PBEsol ΔSCF on HSE06 geometries run on monoclinic HfO2(001)/amorphous SiO2 stack, Hf atom (bonded to 6 O at 2.02 to 2.24 Å; 2.1 Å from the defect's centre; 4.0 Å into the monoclinic HfO2 from the interface) at an O vacancy (charge -1; spin moment 1 μB; 2.5 Å into the monoclinic HfO2 from the interface) in a stack (remark: atoms' shifts narrowly missed their lab check; one small model of the interface; the mean of any spin-split line; includes a move of the unpaired electrons, which photoemission may not show; the frozen core made Hf's shifts 21% too large in test molecules) finished: core-level Hf 4f binding-energy shift (relative to the mean line inside the monoclinic HfO2 without the defect) = -1.38 eV
r2SCAN ΔSCF run on monoclinic hafnium oxide [P21/c], Hf-site Ba next to O-site F, charge -3, on the O site with 3 Hf at 2.04 to 2.14 Å, atom: Hf with 1 F at 2.04 Å and 6 O at 2.11 to 2.32 Å, 2.0 Å from the defect (remark: such values missed their lab check, which had only other elements; the frozen core may make Hf's shifts 10 to 20% too large) finished: core-level Hf 4f binding-energy shift (relative to the perfect crystal) = -1.64 eV, initial-state part of the Hf 4f shift (relative to the perfect crystal) = -0.81 eV, final-state (screening) part of the Hf 4f shift (relative to the perfect crystal) = -0.83 eV